First-principles data

Q: What does DFT-PBEsol give for the band of the antisymmetric deformation of CH3 bonded to Si (6 modes per cell) at the reacting site after the step O-H* + SiMe3(NMe2) → O-SiMe3* + HNMe2 on 2×1-reconstructed (100) face of silicon with each row consisting of identically oriented OH–Si–Si–H dimers (supercell cross-section 1.2 nm²) (remark: the product may have lower forms)?
A: The intensity-weighted average harmonic wavenumber is 1384 1/cm.

Task: estimate the rev-vdW-DF2 result for the band of the O-H stretch of weakly hydrogen-bonded OH bonded to Si (5 modes per cell) on α-quartz SiO2(10-10) with 7.6 vicinal silanols per nm² (supercell cross-section 1.3 nm²) (remark: such values missed their lab check in r2SCAN+rVV10).
Answer: intensity-weighted average harmonic wavenumber 3469 1/cm

Q: What does DFT-PBEsol give for the band of the symmetric N-H stretch of weakly hydrogen-bonded NH2 bonded to Si (one mode per cell) at the reacting site after the step N-H* + SiMe2(NMe2)2 → N-SiMe(NMe2)2* + CH4 on β-Si3N4(0001) with NH2 and NH coverages of 6.0 and 6.0 nm⁻² (supercell cross-section 1.5 nm²) (remark: such values missed their lab check in r2SCAN+rVV10; the product may have lower forms)?
A: The harmonic vibrational wavenumber ν̃ is 3345 1/cm.